First-principles data

At the DFT (r2SCAN) level, Ra3Mo2O6N2 [R-3m] shows an electron mass m* in the basal (ab) plane of 1.6 m_e and an electron effective mass along [001] of 1.1 m_e.
According to r²SCAN+rVV10, monoclinic C11H7Cl2NS [No. 4] has a second-order elastic constant C44 of 8.6 GPa, a second-order elastic constant C55 of 9.1 GPa, a second-order elastic constant C66 of 3.0 GPa, a second-order elastic constant C15 of -4.0 GPa, a second-order elastic constant C25 of 1.4 GPa and a second-order elastic constant C35 of -2.3 GPa.
According to DFT (r2SCAN), Ag4SbSe [P4/mmm] has a resistivity × MFP, worst axis of 105 ×10⁻¹⁶ Ω m².
At the DFT (r2SCAN) level, tetragonal lithium lead bismuth fluoride (LiPbBiF8) [No. 82] shows a m* of holes parallel to the (001) plane of 9.2 m_e and a hole effective mass along [001] of 1.7 m_e.
According to DFT (r2SCAN), orthorhombic intermetallic HfTi5Rh6 [No. 71] has a D(EF) of 0.78 per eV per atom.
According to DFT (r2SCAN), orthorhombic intermetallic SrPd2Al5 [No. 71] has an unscreened intraband plasma energy of 5.10 eV, a minimum unscreened plasma energy over polarizations of 4.58 eV, an energy of the lowest-lying plasmon of 14.21 eV, a −ε1/ε2 at 633 nm of 0.21, a percentage of solar radiation absorbed by an opaque slab of 37 % and a luminous transmittance T_lum for a 10 nm thin film of 25 %.
According to hybrid DFT (HSE06), monoclinic Na5GeAs3 [No. 14] has a calculated direct band gap of 1.27 eV and a calculated band-gap energy (incl. SOC) of 1.23 eV.
According to DFT (r2SCAN), hexagonal intermetallic WMn2 [No. 194] has a V/N of 13 Å^3/atom.
At the r²SCAN+rVV10 level, trigonal rubidium lead arsenide (RbPbAs) [No. 156] shows a calculated band gap Eg of 0.6 eV.
At the DFT (r2SCAN) level, Mn4Al11 [P-1] shows a net magnetization of 0.1 Bohr magnetons per atom.
According to r²SCAN+U, cubic Fe4O4(AsO4)3 [No. 215] has an EFG Vzz (Fe) of 1.25 ×10²¹ V/m², an EFG asymmetry (Fe) of 0.00, an EFG Vzz (As) of -3.17 ×10²¹ V/m², an EFG asymmetry (As) of 0.00, an As quadrupolar coupling magnitude of 23.8 MHz and a highest As NQR frequency of 11.9 MHz.
At the r²SCAN+rVV10 level, monoclinic strontium magnesium bromide (Sr2MgBr6) [No. 14] shows a density-of-states mass of conduction electrons of 0.31 m_e, a Nc at 300 K of 4.3e+18 cm⁻³, a splitting between the lowest and second-lowest conduction bands of 0.75 eV, an effective mass of holes of 1.8 m_e, an effective hole mass for density of states calculations of 2.1 m_e and a NV (300 K) of 7.4e+19 cm⁻³.